Calculated properties

Crystal & Symmetry & Case & Theory & Remark & Result & measured \\
\hline
BeSiP2 & Pna21 & - & r²SCAN & - & crystallographic density D$_x$ 2.46 g/cm³; energy above the convex hull of competing phases 13 meV/atom; cohesion energy 4.25 eV atom⁻¹ & - \\
monoclinic As$_2$TeS$_2$ & P2$_1$/c, #14 & - & HSE06 & - & theoretical electronic band gap 2.02 eV & - \\
hexagonal NbTi$_2$B$_6$ & P6/mmm, #191 & - & r²SCAN & - & crystallographic density D$_x$ 5.35 g/cm³; energy above the convex hull of competing phases 8 meV/atom; D(E$_F$) 0.23 per eV per atom & - \\
orthorhombic InSi$_2$P & Pca2$_1$, #29 & - & r2SCAN+rVV10 & without LO-TO splitting & maximum zone-center phonon frequency (no LO-TO splitting) 498 cm⁻¹ & - \\
OsN3F2 & P-1 & - & r2SCAN+rVV10 & - & mean atomic volume 15.0 Å^3/atom & - \\
gamma-yttrium pyrosilicate & - & - & r²SCAN & - & crystallographic density D$_x$ 4.05 g/cm³; energy above the convex hull of competing phases -22 meV/atom; cohesion energy 6.89 eV atom⁻¹ & density 4.04 g/cm³ (γ, theoretical density) \\
orthorhombic CuCsO & Cmcm, #63 & temperature: 300 & r2SCAN+U & - & c-axis lattice thermal conductivity at 300 K from the Boltzmann transport equation with r2SCAN+U 2.24 W/m-K & - \\
Cu5ZnO8 & I-4m2 & - & r2SCAN+U & - & mean atomic volume 10.0 Å^3/atom & - \\
tetragonal CdTl$_2$SiS$_4$ & I-42m, #121 & - & r2SCAN+rVV10 & - & crystallographic density D$_x$ 5.84 g/cm³; energy above the convex hull of competing phases 14 meV/atom; cohesion energy 3.60 eV atom⁻¹ & - \\
reidite (zirconium silicate) & - & - & HSE06 & - & magnetic moment per atom 0.00 μB/atom & - \\
orthorhombic Ti$_6$SiC$_4$ & Cmcm, #63 & (001) face & r²SCAN & - & surface energy per unit area 2.27 J m⁻² & - \\
monoclinic Sn$_2$PbGeTe$_4$ & Cm, #8 & - & r2SCAN+rVV10 & - & magnetic moment per atom 0.00 μB/atom & - \\
GeRuSe & Pmn21 & - & a fit to the RPA's screening (on r2SCAN's bands) & - & inverse screening length 1.40 Å⁻¹ & - \\
T′-phase lanthanum cuprate & - & - & r2SCAN+U & - & magnetic moment per atom 0.00 μB/atom & - \\
rhombohedral MnNaTe$_2$ & R-3m, #166 & - & r²SCAN & - & G-modulus 18 GPa; Young's modulus of elasticity 46 GPa & - \\
Cd3Zn17O20 & Pm & - & HSE06 & - & ΔH$_f$ -1.46 eV atom⁻¹ & - \\